At the HSEsol level, the point defect Co_Rh in a sheet of RhAlCl6 (1 out of 4) shows an IP of 8.1 eV.

At the DFT (PBEsol) level, the (100) facet of InGaWO6 (P-421m, No. 113) (d_slab = 9.4 Å) shows an IP of 7.4 eV.

According to HSE06 hybrid DFT, the (110) surface of Cs5H4Br (C2/m) (13.0 Å film) has an IP of 3.6 eV.

At the HSE06 hybrid DFT level, the (10-10) facet of Be3ZnCd2Se3Te3 (P31m, No. 157) (d_slab = 12.2 Å) shows an IP of 5.9 eV.

According to HSE06 hybrid DFT, the (010) facet of ordered Cd0.6Hg0.4S0.4Te0.6 (Cm, No. 8) (d_slab = 8.8 Å) has an IP of 5.9 eV.

According to HISS, the (11-20) facet of ordered Hg0.25Zn0.75S0.75Se0.25 (R3m, No. 160) (d_slab = 5.9 Å) has an IP of 6.8 eV.

According to r2SCAN meta-GGA, the (100) facet of ordered In0.8Ga0.2As0.8Sb0.2 (Imm2, No. 44) (d_slab = 8.6 Å) has an IP of 4.9 eV.

At the DFT-LDA level, the (11-20) facet of Cs4HgP2 (R-3m, No. 166) (d_slab = 15.3 Å) shows an IP of 1.9 eV.